Simulation summary

RuIrGaAl (Pmmm) | r²SCAN | average QTAIM atomic volume of Ru: 18.2 Å^3 | average QTAIM atomic volume of Ir: 20.8 Å^3 | average QTAIM atomic volume of Ga: 10.1 Å^3 | average QTAIM atomic volume of Al: 4.5 Å^3
Y3Mg3PdSi2 (P-62m) | r²SCAN | average partial charge on yttrium by Bader partitioning: 1.58 e | average partial charge on magnesium by Bader partitioning: 1.43 e | average partial charge on palladium by Bader partitioning: -3.75 e | average partial charge on silicon by Bader partitioning: -2.64 e
SrAg4In4 (I4/m) | r²SCAN | volume-normalised absorption cross-section of a small spherical particle in water over 400–700 nm: 11 μm²/μm³ | volume-normalised absorption cross-section of a small spherical particle in water over 700–1350 nm: 3.1 μm²/μm³
LiSr2TcO6 (P21/c) | r²SCAN | effective mass of electrons: 1.10 m₀
Ba2CuIrO6 (I4/mmm) | r²SCAN | energy separation to the next valence band of the same spin: 0.04 eV
YAl7N8 (Cm) | r²SCAN | average partial charge on yttrium by Bader partitioning: 1.94 e | average partial charge on aluminum by Bader partitioning: 2.47 e | average partial charge on nitrogen by Bader partitioning: -2.41 e
RbBa2Cr2F11 (I4/mmm) | r²SCAN+U | atomic volume: 16.8 Å3/atom
Al2CrS4 (Fd-3m) | r²SCAN | asymmetry parameter η of the S EFG tensor: 0.00 | S quadrupolar coupling magnitude: 0.385 MHz | highest NQR transition frequency for S: 0.192 MHz